{"compound": "clean Ag(111) surface after uptake of 6.9 S atoms/nm²", "system": "reaction H2S(g) → S(surface) + H2(g), 0.86 nm² cell", "method": "r²SCAN+rVV10", "remark": "this method missed its lab check; a rebuilt layer, which a real surface needn't reach", "average reaction energy from zero to this coverage [eV]": -0.52}
{"compound": "clean Al(100) surface after uptake of 6.3 I atoms/nm²", "system": "reaction HI(g) → I(surface) + 1/2 H2(g), 1.27 nm² cell", "method": "rev-vdW-DF2//r²SCAN+rVV10", "remark": "r2SCAN+rVV10 missed its lab check; a rebuilt layer, which a real surface needn't reach", "average reaction energy from zero to this coverage [eV]": -1.48}
{"compound": "initially bare Rh(111), after adsorbing 8.0 S per nm²", "system": "reaction 1/2 S2(g) → S(surface), 0.75 nm² cell", "method": "RPBE//r²SCAN+rVV10", "remark": "r2SCAN+rVV10 missed its lab check; r2SCAN+rVV10's magnetism here may be an artefact", "average reaction energy from zero to this coverage [eV]": -1.93, "mean reaction energy between 5.4 nm⁻² and this coverage [eV]": -0.88}
{"compound": "(111) surface of CoSi2, terminated by a Si-Co-Si trilayer and initially bare, after adsorbing 0.9 Cl per square nanometre", "system": "reaction 1/2 Cl2(g) → Cl(surface), 1.10 nm² cell", "method": "rev-vdW-DF2//r²SCAN+rVV10", "remark": "not checked against measurements", "average reaction energy from zero to this coverage [eV]": -1.85}
{"compound": "surface obtained by adsorbing 6.0 HF per nm² on bare a-InGaZnO4", "system": "reaction HF(g) → HF(surface, split or whole), 1.16 nm² cell", "method": "rev-vdW-DF2//r²SCAN+rVV10", "remark": "not checked against measurements; a rebuilt layer, which a real surface needn't reach; one patch of a glass that a learned potential made", "mean reaction energy between 3.4 nm⁻² and this coverage [eV]": -1.12}
{"compound": "I/4H-SiC(11-20) at 3.7 I per nm², starting from the bare surface", "system": "reaction 1/2 I2(g) → I(surface), 1.07 nm² cell", "method": "rev-vdW-DF2//r²SCAN+rVV10", "remark": "r2SCAN+rVV10 missed its lab check on metals", "average reaction energy from zero to this coverage [eV]": -1.49, "mean reaction energy between 1.9 nm⁻² and this coverage [eV]": -1.49}
{"compound": "initially bare GaAs(110), after adsorbing 8.9 F per nm²", "system": "reaction F(g) → F(surface), 1.35 nm² cell", "method": "HSE06//r²SCAN+rVV10", "remark": "r2SCAN+rVV10 missed its lab check on metals; a rebuilt layer, which a real surface needn't reach", "average reaction energy from zero to this coverage [eV]": -4.14}
{"compound": "clean Mo(100) surface after uptake of 7.6 Br atoms/nm²", "system": "reaction HBr(g) → Br(surface) + 1/2 H2(g), 0.79 nm² cell", "method": "r²SCAN+rVV10", "remark": "this method missed its lab check; r2SCAN+rVV10's magnetism here may be an artefact", "average reaction energy from zero to this coverage [eV]": -2.51}
{"compound": "clean Ta(110) surface after uptake of 26.1 O atoms/nm²", "system": "reaction 1/2 O2(g) → O(surface), 0.92 nm² cell", "method": "rev-vdW-DF2//r²SCAN+rVV10", "remark": "r2SCAN+rVV10 missed its lab check; a rebuilt layer, which a real surface needn't reach", "average reaction energy from zero to this coverage [eV]": -4.39, "mean reaction energy between 19.6 nm⁻² and this coverage [eV]": -3.71}
{"compound": "hydroxylated, reconstructed tetragonal SrTiO3(001) with a SrO termination, twofold Sr-bridging OH and lattice OH, after adsorbing 5.0 HCl per nm²", "system": "reaction HCl(g) → HCl(surface, split or whole), 1.21 nm² cell", "method": "RPBE//r²SCAN+rVV10", "remark": "not checked against measurements; a rebuilt layer, which a real surface needn't reach", "average reaction energy from zero to this coverage [eV]": -1.35, "mean reaction energy between 3.3 nm⁻² and this coverage [eV]": -1.35}
{"compound": "initially bare cubic TaN(100), after adsorbing 5.2 O per nm²", "system": "reaction H2O(g) → O(surface) + H2(g), 0.77 nm² cell", "method": "rev-vdW-DF2//r²SCAN+rVV10", "remark": "not checked against measurements; a rebuilt layer, which a real surface needn't reach; the starting surface has a lower form", "average reaction energy from zero to this coverage [eV]": -1.55}
{"compound": "hydroxylated MgO(111) surface (13.1 bridging OH per nm²) after substitution of 1.1 OH per nm² with F", "system": "reaction OH(surface) + 1/2 F2(g) → F(surface) + 1/2 O2(g) + 1/2 H2(g), 0.92 nm² cell", "method": "HSE06//r²SCAN+rVV10", "remark": "not checked against measurements", "average reaction energy from zero to this coverage [eV]": -1.26}
{"compound": "InP(110) slab, initially bare, with Br surface coverage of 10.9 atoms per square nanometre", "system": "reaction HBr(g) → Br(surface) + 1/2 H2(g), 1.47 nm² cell", "method": "HSE06//r²SCAN+rVV10", "remark": "r2SCAN+rVV10 missed its lab check on metals; a rebuilt layer, which a real surface needn't reach", "average reaction energy from zero to this coverage [eV]": -0.64}
{"compound": "initially bare Au(100), after adsorbing 5.9 H per nm²", "system": "reaction H(g) → H(surface), 1.34 nm² cell", "method": "rev-vdW-DF2//r²SCAN+rVV10", "remark": "r2SCAN+rVV10 missed its lab check", "average reaction energy from zero to this coverage [eV]": -2.36}
{"compound": "initially bare Ge(100), with buckled dimers (p(2×2)), after adsorbing 9.4 Cl per nm²", "system": "reaction 1/2 Cl2(g) → Cl(surface), 1.28 nm² cell", "method": "RPBE//r²SCAN+rVV10", "remark": "r2SCAN+rVV10 missed its lab check on metals; a rebuilt layer, which a real surface needn't reach", "average reaction energy from zero to this coverage [eV]": -1.38, "mean reaction energy between 7.8 nm⁻² and this coverage [eV]": -0.78}
{"compound": "F-saturated Si(111) (one F bonded to each top Si atom) after 1.7 F per nm² has been adsorbed", "system": "reaction F(g) → F(surface), 1.15 nm² cell", "method": "r²SCAN+rVV10", "remark": "this method missed its lab check on metals; a rebuilt layer, which a real surface needn't reach", "average reaction energy from zero to this coverage [eV]": -4.30}